When a surface Ga atom (bonded to 3 As, and to N of the adsorbate; 0.4 Å below the adsorbate-free surface's top heavy atom) beside the adsorbed product of the step N2H4 → NHNH2* + H* (N2H4 dissociates at a bond to H) on bare GaAs(110) (coverage 0.74 per nm²) is calculated with r2SCAN on r2SCAN+rVV10 geometries (remark: the product may have lower forms), the net Bader charge of the gallium atom in the ground state is 0.83 e and the Bader atomic charge q(Ga) in the core-hole final state, hole charge counted is 0.79 e.